H-terminated Si(100)-(2×1) (one H per dimer atom), Cu atom (in C5H7CuO2; bonded to 2 O, and to 2 Si of the surface) of the adsorbed product of the step Si-H* + Cu(acac)2 → Si-Cu(acac)* + Hacac, at a coverage of 0.85/nm²; PBEsol ΔSCF on r2SCAN+rVV10 geometries (remark: its lab check passed, but had no case like this; its calibration, in a metal, may not carry over; the product may have lower forms; less sure for a transition metal in a compound); Cu 2p3/2 core ionization energy (relative to the vacuum level of the surface with no adsorbate, calibrated using one experimental peak): 937.43 eV